Calculated properties

## AlCu₂BSe₄ (space group I4̄)
r²SCAN results
net magnetic moment: 0.0 μB/atom

## gamma-brass Zn₁₁Ni₂
r²SCAN results
net magnetic moment: 0.0 μB/atom

## Mo₃In₁₇MnO₃₆ (space group P1)
r²SCAN results
remark: the magnetic order is undecided
net magnetic moment: 0.1 μB/atom

## Fe₈N (space group Fm3̄m)
r²SCAN results
net magnetic moment: 2.4 μB/atom
observed: Fe8N (α″, I4/mmm): saturation moment per atom 2.49 μB (at unit-cell volume 205.8 A3)

## AlSiTe (space group R3̄m)
HSE results
net magnetic moment: 0.0 μB/atom

## PtV₁₂Ge₃ (space group Pmmm)
r²SCAN results
remark: the magnetic order is undecided
net magnetic moment: 0.0 μB/atom

## SnLa₂Te (space group C2/c)
r2SCAN+rVV10 results
net magnetic moment: 0.0 μB/atom

## GaMg₂CuSe₄ (space group I4̄2m)
r2SCAN+rVV10 results
net magnetic moment: 0.0 μB/atom